Simulation summary

With MACE-MPA-0 (machine-learned potential), we obtain for the neutral Pt vacancy (V_Pt) in Ga3PtY (space group I-4m2) (25-site supercell, all Δμ = 0 relative to the elemental phases) a defect formation energy of 1.82 eV.

Calculations on the neutral Ag self-interstitial (Ag_i) in Ag9BiGaIn (space group P3) (36-site supercell, all Δμ = 0 relative to the elemental phases) with PET-OMat-S (machine-learned potential) yield a defect formation energy of 0.69 eV.

Calculations on a neutral Al vacancy in GaAlP2 (space group P3m1) (36-atom cell, from the pure elements) with WC (remark: doubtful: it includes the strain energy of another functional's geometry) yield a defect formation energy of 4.86 eV.

With PET-OMat-S+D3(BJ) (machine-learned potential), we obtain for the neutral Zn vacancy (V_Zn) (site 1 of 2) in MgO3Zn2 (space group P6_3mc) (48-site supercell, all Δμ = 0 relative to the elemental phases) a defect formation energy of 5.40 eV.

With SevenNet-0 (machine-learned potential), we obtain for neutral Si on the C site (Si_C) (site 2 of 5) in 15R-carborundum (C-rich limit, 40-atom supercell) a defect formation energy of 4.79 eV.

Calculations on the neutral S vacancy (V_S) (site 1 of 6) in Cd2HgS3 (space group P3m1) (36-site supercell, all Δμ = 0 relative to the elemental phases) with PBE (remark: doubtful: it includes the strain energy of another functional's geometry) yield a defect formation energy of 2.36 eV.

With LDA, we obtain for neutral W on the Te site (W_Te) (site 2 of 3) in ordered WSe1.25Te0.75 (space group Pm) (24-site supercell, all Δμ = 0 relative to the elemental phases) (remark: doubtful: it includes the strain energy of another functional's geometry) a defect formation energy of 5.06 eV.

With r²SCAN, we obtain for the neutral O self-interstitial (O_i) in ZnCr2O4 (zinc chromite) (space group I4_1/amd) (28-site supercell, all Δμ = 0 relative to the elemental phases) a defect formation energy of 2.43 eV.

Calculations on the neutral Pt vacancy (V_Pt) in B20 AlPt (Al-rich limit, 32-atom supercell) with MACE-MPA-0 (machine-learned potential) yield a defect formation energy of -0.08 eV.

Calculations on a neutral N vacancy (site 2 of 2) in β-Ge3N4 (space group P63/m) (28-atom cell, N-rich) with PBEsol (remark: doubtful: it includes the strain energy of another functional's geometry) yield a defect formation energy of 2.70 eV.

Calculations on the neutral Mo self-interstitial (Mo_i) in Mo2Se8TaW (space group Pmm2) (24-site supercell, all Δμ = 0 relative to the elemental phases) with PBE+D3(BJ) yield a defect formation energy of 3.93 eV.

With MACE-MPA-0 (machine-learned potential), we obtain for the neutral Ge vacancy (V_Ge) (site 1 of 2) in Ge2HfO8Si (space group P2) (24-site supercell, all Δμ = 0 relative to the elemental phases) a defect formation energy of 9.77 eV.

With PBE+D3(BJ), we obtain for neutral I on the Se site (I_Se) in SbSeI (antimony selenide iodide) (space group P2_1/c) (36-site supercell, all Δμ = 0 relative to the elemental phases) a defect formation energy of 0.75 eV.

With LDA, we obtain for the neutral Ni vacancy (V_Ni) in NiTe2 (nickel ditelluride) (space group Pa-3) (Te-rich limit, 24-atom supercell) (remark: doubtful: it includes the strain energy of another functional's geometry) a defect formation energy of 0.26 eV.

With PBEsol, we obtain for neutral Ga on the In site (Ga_In) (site 2 of 2) in AlGaInSb3 (space group P1) (24-site supercell, all Δμ = 0 relative to the elemental phases) a defect formation energy of -0.09 eV.

Calculations on the neutral N vacancy (V_N) (site 2 of 3) in N6Sc5Y (space group P-3m1) (36-site supercell, all Δμ = 0 relative to the elemental phases) with PBE (remark: doubtful: it includes the strain energy of another functional's geometry) yield a defect formation energy of 3.18 eV.